Calculated properties

At the PET-OMat-S (machine-learned potential) level, PdRu₄Ti₅ (space group No. 123) (remark: without LO-TO splitting) shows a maximum zone-center phonon frequency (no LO-TO splitting) of 347 1/cm.

According to PET-OMat-S (machine-learned potential), Ag₂Ga₂MgSr (space group No. 164) (remark: without LO-TO splitting) has a maximum zone-center phonon frequency (no LO-TO splitting) of 202 1/cm.

According to rigid-ion Morse (force field), Ge₃O₈Zn₂ (space group No. 12) (remark: without LO-TO splitting) has a maximum zone-center phonon frequency (no LO-TO splitting) of 905 1/cm.

According to PET-OMat-S (machine-learned potential), BiGaLaSb (space group No. 20) (remark: without LO-TO splitting) has a maximum zone-center phonon frequency (no LO-TO splitting) of 192 1/cm.

According to MEAM (force field), Ni₂Pd (space group No. 164) (remark: without LO-TO splitting) has a maximum zone-center phonon frequency (no LO-TO splitting) of 296 1/cm.

According to r2SCAN, CoCu₂Ru (space group No. 123) (remark: doubtful; without LO-TO splitting) has a maximum zone-center phonon frequency (no LO-TO splitting) of 262 1/cm.

According to PBEsol, Ga₂Pt₂ScSr (space group No. 164) (remark: without LO-TO splitting) has a maximum zone-center phonon frequency (no LO-TO splitting) of 236 1/cm.

According to PBEsol, IrCo2 (space group P-6m2) (remark: not the ground state; without LO-TO splitting) has a maximum zone-center phonon frequency (no LO-TO splitting) of 285 1/cm.